First-principles data

compound & symmetry & system & theory & remark & result \\
\hline
Sb$_6$SeS$_5$ & P1, no. 1 & external pressure of 0.5 GPa & r2SCAN+D3(BJ) & - & DOS near E$_F$ (about ±0.4 eV) 0.104 states/eV per atom \\
Rh$_3$Co$_5$ & Pmm2, no. 25 & - & GGA-PBEsol & - & enthalpy of formation 0.05 eV/atom \\
NiCN2 & Cmcm & - & HSEsol & - & magnetization M 0.00 μ_B/atom \\
Y$_2$CoCrO$_6$ & R$\bar{3}$, no. 148 & cell parameters taken from La$_2$CoCrO$_6$ & HSE & - & theoretical band gap E$_g$ 3.40 eV \\
CrCo2PdN & P4/mmm & - & M06-SX & - & theoretical band gap E$_g$ 0.00 eV \\
InBN$_2$ & P3m1, no. 156 & - & MGGAC & - & hole eff. mass (directional harmonic avg.) 0.453 m_0 \\
AgNCO & Pm, no. 6 & - & SOGGA & doubtful: it includes the strain energy of another functional's geometry & ΔE vs. Cmcm order 56.83 meV per atom \\
MoFeCoGe & F$\bar{4}$3m, no. 216 & - & WC & - & DOS near E$_F$ (about ±0.2 eV) 0.771 states/eV per atom; average electron speed at the Fermi level 2.542 10⁵ m/s; spin polarisation of the electronic states near the Fermi level 45.99 %; largest on-site spin moment 1.222 μB \\